DFT results

With PET-MAD-S 1.6 (machine-learned potential), we obtain for PbCa2SrTeSe3 in Pm an average volume per atom of 30 A^3/atom.